First-principles data

Compound, Symmetry, Case, Theory, Remark, Result
WMo2Se2S4, P3m1, "S vacancy, site 1b at 1/3 2/3 0.42", r2SCAN+rVV10 with HSE06 band edges, -, transition level above valence band (0/-1) 0.91 eV; transition level below conduction band (0/-1) 0.24 eV
corundum-type gallium oxide, -, Cl-for-O substitution (Cl_O), HSE06, further charges may be stable, transition level above valence band (+1/0) 4.60 eV; transition level below conduction band (+1/0) 0.02 eV